monoclinic VSnS4 (P2/c), neutral missing S atom (Va_S) (next to 2 Sn and 1 V), cell size N_atoms = 24
functional: HISS
net spin moment of the cell: 6 μB
largest spin moment on one atom: 1.823 μB

tetragonal Rb2PoCl6 (I4/m), vanadium atom occupying a Po lattice site, 1/4 substitution
functional: PBEsol
net spin moment of the cell: 1.001 μB
largest spin moment on one atom: 0.989 μB

monoclinic CsH2SI (P2_1/m), Se atom occupying an I lattice site (Se_I), 1/6 substitution
functional: r2SCAN
net spin moment of the cell: 1 μB
largest spin moment on one atom: 0.510 μB

wurtzite-derived zinc silicon nitride, Pt atom occupying a Zn lattice site (Pt_Zn), 1/8 substitution
functional: PBEsol
net spin moment of the cell: 2 μB
largest spin moment on one atom: 0.839 μB

monoclinic ordered Hg0.6Zn0.4Te (Cm), vanadium atom occupying a Zn lattice site, 1/6 substitution
functional: r2SCAN
remark: doubtful: the moment doesn't fit the electron count, so bands are partly filled on this k-mesh
net spin moment of the cell: 2.889 μB
largest spin moment on one atom: 2.582 μB

rhombohedral Na2TiTeO6 (R-3), neutral Ti-on-Te antisite defect (Ti_Te), cell size N_atoms = 40
functional: PBEsol
remark: doubtful: the moment doesn't fit the electron count, so bands are partly filled on this k-mesh
net spin moment of the cell: 1.333 μB
largest spin moment on one atom: 0.122 μB

tetragonal La2GeMoO8 (I-4), neutral missing Ge atom (V_Ge), cell size N_atoms = 48
functional: AM05
net spin moment of the cell: 3.998 μB
largest spin moment on one atom: 0.613 μB

rhombohedral potassium chromium disulfide (KCrS2) (R3m), neutral missing S atom (V_S) (site 2 of 2), cell size N_atoms = 28
functional: r2SCAN
net spin moment of the cell: 23 μB
largest spin moment on one atom: 3.305 μB

monoclinic K2CrOF5 (C2/c), neutral missing O atom (V_O), cell size N_atoms = 36
functional: PBEsol
net spin moment of the cell: 6 μB
largest spin moment on one atom: 2.267 μB

Ba3UAgS6 (R-3c), Pa substituting for U, 1 in 4
functional: HLE16
net spin moment of the cell: 2.997 μB
largest spin moment on one atom: 1.945 μB

cubic Ba2RuInO6 (Fm-3m), Hg atom occupying an In lattice site (Hg_In), 1/4 substitution
functional: PBEsol
remark: not the ground state
net spin moment of the cell: 11 μB
largest spin moment on one atom: 1.619 μB

CuZnCr4S8 (I-4m2), neutral S vacancy (next to 3 Cr and 1 Cu), 28-atom cell
functional: HISS
net spin moment of the cell: 24 μB
largest spin moment on one atom: 3.000 μB

orthorhombic Cu2CdSiSe4 (Pmn2_1), Bi atom occupying a Cd lattice site (Bi_Cd), 1/4 substitution
functional: PBEsol
net spin moment of the cell: 0.926 μB
largest spin moment on one atom: 0.248 μB

GaAl6As7 (R3), neutral As vacancy (site 2 of 3), 56-atom cell
functional: TASK
net spin moment of the cell: 1 μB
largest spin moment on one atom: 0.229 μB

rhombohedral CaLa2CrO6 (R-3), Al atom occupying a Cr lattice site (Al_Cr), 1/4 substitution
functional: HSE06
net spin moment of the cell: 5 μB
largest spin moment on one atom: 1.760 μB

rhombohedral molybdenum disulfide, I atom occupying a S lattice site (I_S) (site 2 of 2), 1/32 substitution
functional: r2SCAN+D3(BJ)-ATM
net spin moment of the cell: 1 μB
largest spin moment on one atom: 0.225 μB